| Formula | Space group | Case | Functional | Remark | Result |
|---|---|---|---|---|---|
| IGZO | #10 | F replacing O, Ga and Zn ordered in rows, charge +1, on the O site with 1 Zn at 1.98 Å and 3 In at 2.15 to 2.17 Å, atom: Zn with 4 O at 1.94 to 2.15 Å and 1 F at 2.15 Å, 2.2 Å from the defect | PBEsol ΔSCF on r2SCAN geometries | such values missed their lab check, which had only other elements | Zn 2p BE shift vs. pristine crystal 0.54 eV |
| amorphous indium-gallium oxide (1:5 In:Ga) | - | O atom (bonded to 2 In and 2 Ga; 2.47 Å from the defect) at an O vacancy holding two H (charge 0; as two H on metals; the missing O was bonded to 1 In and 3 Ga; nearest metals Ga at 2.1 Å, Ga at 2.1 Å, In at 2.3 Å, Ga at 2.8 Å and In at 3.5 Å) | LAK on r2SCAN geometries | such values missed their lab check; a learned potential made the glass | ¹⁷O quadrupole coupling constant (C_Q) -3.08 MHz |
| cubic diamond (carbon) | - | substitutional Pd dopant, charge -1, 3 unpaired electrons | DFT-PBEsol | its small supercell probably lowers the symmetry; from a small supercell, whose images affect the defect strongly | Pd self-force constant (same in all directions) 37.8 eV/Å² |
| dried amorphous SiO2 surface with strained, exposed Si and a free OH density of 1.4 nm⁻² | - | C atom (in C3H8N; bonded to 2 H, N and C; one of 2 alike) of reacted Hf(NEtMe)4 (split into C6H16HfN2 (on O and Si) and 2 × C3H8N (on Si)), coverage 0.69 per nm² | PBEsol ΔSCF on r2SCAN+rVV10 geometries | not checked against measurements; one small patch, and a learned potential made the glass; the surface is metastable, as it has a lower form; other products may be lower | E_B(C 1s) − E_B(C 1s of C bonded to 2 H, N and C in gas-phase Hf(NEtMe)4) 0.30 eV |
| a 3-atom Co cluster on Si(111), with one H on each top Si atom | - | lowest form found, including any reaction with the surface | rev-vdW-DF2 | the same calculation in r2SCAN+rVV10 missed its lab check; an atom lies within the surface; includes the cost of raising sunken adatoms to the surface; it reacts with the surface, and a lower structure may well be missing | −E_form per atom of the adsorbed cluster, relative to isolated adatoms (positive = stable) 0.51 eV |
| aqueous cleavage of the Si-Si bond of SiH-Si across the dimer of a nine-atom cage cut from Si(100) and capped with H (a cluster model of silicon) by HF | - | 3 further explicit waters, etchant at 1 mol/L, direct path with no adduct | LC-ωPBE-D3(BJ)/SMD//B3LYP-D4 | this method missed its lab check; in ωB97M-V/SMD it lies below a neighboring minimum, so is no barrier from that side | G(TS2) − G(separated reactants) for H transfer at 25 °C 101.1 kJ mol⁻¹ |
| Σ5 (210)[001] symmetric tilt grain boundary in CsCl-type IrAl | - | - | RPBE | not checked against measurements | work of separation into two free surfaces 2.88 J m-2 |
| F-doped silicon oxide (SiOF) with 7 at.% F (amorphous Si36F8O68 model) | - | reaction Si-O + H2 → Si-H + H-O of one molecule with one Si-O bond, at one 1.62 Å bond picked as typical, with the attacked Si bonded to 4 O, and the leaving O to 2 Si at an angle of 142° to the bond, at the transition state | r2SCAN+rVV10 | the glass is a bond-switching model | atoms-in-molecules (AIM) charge on the Si undergoing attack 3.22 e; Bader charge on the leaving O atom -1.54 e; net Bader charge on the reacting molecule's attacking H -0.59 e; atoms-in-molecules (AIM) net charge of the transferred hydrogen 0.56 e |
| gas-phase electron-impact dissociative ionization e + CFClI2 → CClI2⁺ + F + 2e | - | - | r2SCAN-D4//ωB97X-D3(BJ) | - | E_th (thermochemical, 0 K) 11.79 eV |
| formation of the Si(NH2)2⁺/NH2⁻ ion pair in electron collisions with free Si(NH2)3 molecules | - | - | r2SCAN-D4//ωB97X-D3(BJ) | not checked against measurements | E_th (thermochemical, 0 K) 9.94 eV |
| a-In–Ga–Zn–O with cation ratio In:Ga:Zn = 5:1:3 | - | In atom (bonded to 5 O; 3.34 Å from the defect) at an O vacancy (charge 0; the missing O was bonded to 2 In and 2 Zn; nearest metals In at 1.4 Å, Zn at 1.8 Å, Zn at 2.6 Å, In at 2.6 Å and Zn at 3.1 Å) | DFT-r2SCAN | not checked against measurements; a learned potential made the glass; with the core hole its sign may differ | initial-state ΔBE(In 1s) vs. the In mean in the defect-free film -0.27 eV; initial-state In 1s core-level binding energy shift relative to the same atom in the defect-free structure 0.15 eV |
| the reaction SiF3CH3* → CH3* + SiF3* on W(110) | - | - | harmonic transition-state theory on r2SCAN+rVV10//rev-vdW-DF2 | the same calculation in rev-vdW-DF2 missed its lab check on barriers; DFT didn't follow the whole path | 200 °C forward rate constant, log10(k/s⁻¹) 7.2; 300 °C forward rate constant, log10(k/s⁻¹) 7.8; 400 °C forward rate constant, log10(k/s⁻¹) 8.2; log10 of the site-normalized backward rate constant in s⁻¹ at unit coverages, 300 °C -3.2; log10 of the reaction probability per incident gas molecule at 300 °C -4.1 |